r2SCAN run on Zr2CCl2 [P-3m1], spin-orbit: if heavy finished: resistivity at 300 K of a square wire 8 nm wide in r2SCAN, with any correction for spin-orbit coupling = 57.7 μΩ cm
r2SCAN run on Cu6Zn2Al [Immm], spin-orbit: if heavy finished: resistivity at 300 K of a square wire 8 nm wide in r2SCAN, with any correction for spin-orbit coupling = 11.2 μΩ cm
r2SCAN run on nickel copper phosphide (Ni3CuP8) [C2/m], spin-orbit: if heavy finished: resistivity at 300 K of a square wire 8 nm wide in r2SCAN, with any correction for spin-orbit coupling = 39.3 μΩ cm
r2SCAN run on Zr2As3Se [P4mm], spin-orbit: if heavy finished: resistivity at 300 K of a square wire 8 nm wide in r2SCAN, with any correction for spin-orbit coupling = 35.1 μΩ cm
r2SCAN run on V2MoC3 [P-6m2], spin-orbit: if heavy finished: resistivity at 300 K of a square wire 8 nm wide in r2SCAN, with any correction for spin-orbit coupling = 48.3 μΩ cm
r2SCAN run on MgIn [P4/mmm], spin-orbit: if heavy finished: resistivity at 300 K of a square wire 8 nm wide in r2SCAN, with any correction for spin-orbit coupling = 11.0 μΩ cm
r2SCAN run on Ni3Ge [P63/mmc], spin-orbit: if heavy finished: resistivity at 300 K of a square wire 8 nm wide in r2SCAN, with any correction for spin-orbit coupling = 12.7 μΩ cm
r2SCAN run on titanium aluminum carbide (Ti2AlC) [R-3m], spin-orbit: if heavy finished: resistivity at 300 K of a square wire 8 nm wide in r2SCAN, with any correction for spin-orbit coupling = 19.4 μΩ cm
r2SCAN run on zirconium niobium selenide (ZrNbSe2) [P-6m2], spin-orbit: if heavy finished: resistivity at 300 K of a square wire 8 nm wide in r2SCAN, with any correction for spin-orbit coupling = 39.8 μΩ cm
r2SCAN run on ScTiN2 [P4/mmm], spin-orbit: if heavy finished: resistivity at 300 K of a square wire 8 nm wide in r2SCAN, with any correction for spin-orbit coupling = 21.5 μΩ cm
r2SCAN run on θ-Ga2Cu, spin-orbit: if heavy finished: resistivity at 300 K of a square wire 8 nm wide in r2SCAN, with any correction for spin-orbit coupling = 14.1 μΩ cm
r2SCAN run on ScTi4N4 [I4/m], spin-orbit: if heavy finished: resistivity at 300 K of a square wire 8 nm wide in r2SCAN, with any correction for spin-orbit coupling = 26.8 μΩ cm
r2SCAN run on Cu8Al intermetallic [I4/mmm], spin-orbit: if heavy finished: resistivity at 300 K of a square wire 8 nm wide in r2SCAN, with any correction for spin-orbit coupling = 10.8 μΩ cm
r2SCAN run on magnesium zirconium nitride (MgZr3N4) [I4/mmm], spin-orbit: if heavy finished: resistivity at 300 K of a square wire 8 nm wide in r2SCAN, with any correction for spin-orbit coupling = 25.4 μΩ cm
r2SCAN run on yttrium nickel nitride (Y4NiN3) [Cmcm], spin-orbit: if heavy finished: resistivity at 300 K of a square wire 8 nm wide in r2SCAN, with any correction for spin-orbit coupling = 30.8 μΩ cm
r2SCAN run on rock salt ZrN, spin-orbit: if heavy finished: resistivity at 300 K of a square wire 8 nm wide in r2SCAN, with any correction for spin-orbit coupling = 20.6 μΩ cm